PBEsol on r²SCAN+rVV10 geometries predicts that a free-standing (101) slab of tetragonal (P42/nmc) ZrO2 with 6 cation layers (indexed on a 3.6 × 3.6 × 5.2 Å cell, with 2 H2O taken up on each face, doped with 1 Ge for Zr per 45 Å² cell, dopants in the middle layers) (remark: not checked against measurements) has a ΔE_sol(Ge) (rutile GeO2 in, monoclinic ZrO2 out) of 0.277 eV per Ge.